[RPBE + harmonic transition-state theory] hexagonal cobalt metal [P6_3/mmc], H hopping between interstitial positions, ferromagnetic, no tunneling, direction unspecified (remark: this method missed its lab check on activation energies): diffusivity of deuterium relative to protium at 100 °C = 1.19, diffusivity of deuterium relative to protium at 400 °C = 0.89, diffusivity of deuterium relative to protium at 800 °C = 0.78
[r2SCAN + harmonic transition-state theory] hexagonal tantalum(III) nitride [P-62m], H hopping between interstitial positions, tunneling neglected, direction not specified (remark: not checked against measurements): diffusivity of deuterium relative to protium at 100 °C = 0.76, diffusivity of deuterium relative to protium at 400 °C = 0.77, diffusivity of deuterium relative to protium at 800 °C = 0.75